DFT results

One impact of a neutral 15 eV Ar atom on bare (111) face of Cu (incident along the normal, aimed at a point 0.1 Å from the highest Cu atom, on a line that passes 0.10 Å from Cu at the top and 1.36 Å from Cu 2.1 Å below the top, slab at 0 K, depths below the host's highest atom, negative above it) was studied in r2SCAN molecular dynamics (remark: one trajectory, not a mean), where its kinetic energy of the substrate at t = 79.2 fs equals 6.15 eV, its kinetic energy of the substrate at t = 98 fs equals 5.92 eV, its kinetic energy of the substrate at t = 116.7 fs equals 4.71 eV and its kinetic energy of the substrate at t = 157 fs equals 3.46 eV.

One impact of a neutral 15 eV He atom on bare (100) face of W (incident along the normal, on a line that passes 1.81 Å from W at the top and 1.89 Å from W at the top, slab at 0 K, depths below the host's highest atom, negative above it) was studied in r2SCAN molecular dynamics (remark: one trajectory, not a mean), where its kinetic energy of the substrate at t = 16.3 fs equals 0.08 eV, its kinetic energy of the substrate at t = 19.9 fs equals 0.27 eV, its kinetic energy of the substrate at t = 46.5 fs equals 1.18 eV, its kinetic energy of the substrate at t = 56.4 fs equals 1.75 eV, its kinetic energy of the substrate at t = 124.6 fs equals 2.24 eV and its kinetic energy of the substrate at t = 195.7 fs equals 3.81 eV.

Within r2SCAN molecular dynamics, one impact of a neutral 25 eV Ar atom on chlorinated monoclinic HfO2(-111), with 2.3 terminal Cl and 6.9 bridging Cl per nm² (incident along the normal, on a line that passes 0.48 Å from Cl 1.1 Å above the top and 1.72 Å from Hf 0.6 Å below the top, slab at 0 K, depths below the host's highest atom, negative above it) (remark: one trajectory, not a mean) is found to have a kinetic energy of the substrate at t = 390.7 fs of 7.94 eV.

Within r2SCAN molecular dynamics, one impact of a neutral 25 eV H atom on bare Si(100), with buckled dimers (p(2×2)) (incident along the normal, aimed at a point 0.1 Å from the highest Si atom, on a line that passes 0.10 Å from Si at the top and 1.82 Å from Si 1.4 Å below the top, slab at 0 K, depths below the host's highest atom, negative above it) (remark: the pseudopotentials make the closest collision's repulsion too low; one trajectory, not a mean) is found to have a kinetic energy of the substrate at t = 5.4 fs of 3.65 eV, a kinetic energy of the substrate at t = 6.4 fs of 3.57 eV, a kinetic energy of the substrate at t = 7.3 fs of 3.49 eV, a kinetic energy of the substrate at t = 49.8 fs of 2.08 eV and a kinetic energy of the substrate at t = 91.8 fs of 1.47 eV.

One impact of a neutral 14.3 eV Xe atom on bare (111) face of Pt (incident at 45° from the normal, on a line that passes 1.40 Å from Pt at the top and 1.12 Å from Pt at the top, slab at 0 K, depths below the host's highest atom, negative above it) was studied in r2SCAN molecular dynamics (remark: one trajectory, not a mean), where its kinetic energy of the substrate at t = 1.3 fs equals 0.00 eV, its kinetic energy of the substrate at t = 16.5 fs equals 0.00 eV, its kinetic energy of the substrate at t = 30.6 fs equals 0.00 eV, its kinetic energy of the substrate at t = 44.8 fs equals 0.00 eV, its kinetic energy of the substrate at t = 59 fs equals 0.01 eV and its kinetic energy of the substrate at t = 73.7 fs equals 0.06 eV.

One impact of a neutral 42 eV Ar atom on graphite(0001) slab (incident along the normal, on a line that passes 0.08 Å from C at the top and 1.36 Å from C at the top, slab at 0 K, depths below the host's highest atom, negative above it) was studied in r2SCAN molecular dynamics (remark: one trajectory, not a mean), where its kinetic energy of the substrate at t = 172.7 fs equals 17.22 eV and its kinetic energy of the substrate at t = 257.1 fs equals 10.72 eV.

Within r2SCAN molecular dynamics, one impact of a neutral 25 eV Ar atom on amorphous SiO2 with 4.1 Si-CH3 per nm² (incident along the normal, aimed at a point 0.1 Å from the highest Si atom, on a line that passes 1.28 Å from H 1.7 Å above the top and 1.40 Å from C 0.8 Å above the top, slab at 0 K, depths below the host's highest atom, negative above it) (remark: the total energy wasn't well conserved; one trajectory, not a mean; a learned potential made the glass) is found to have a kinetic energy of the substrate at t = 171.3 fs of 8.55 eV and a kinetic energy of the substrate at t = 211.5 fs of 8.38 eV.

Within r2SCAN molecular dynamics, one impact of a neutral 15 eV Ar atom on bare (110) face of Mo (incident along the normal, aimed at a point 0.1 Å from the highest Mo atom, on a line that passes 0.10 Å from Mo at the top and 1.47 Å from Mo 2.1 Å below the top, slab at 0 K, depths below the host's highest atom, negative above it) (remark: one trajectory, not a mean) is found to have a kinetic energy of the substrate at t = 1.3 fs of 0.00 eV, a kinetic energy of the substrate at t = 8.9 fs of 0.00 eV, a kinetic energy of the substrate at t = 16.6 fs of 0.00 eV, a kinetic energy of the substrate at t = 24.3 fs of 0.01 eV, a kinetic energy of the substrate at t = 35 fs of 2.41 eV and a kinetic energy of the substrate at t = 55.1 fs of 6.46 eV.